First-principles data

When ZrTi₃O₈ (space group C2/c) is calculated with HSE06 hybrid DFT, the calculated VBM–CBM gap is 3.98 eV.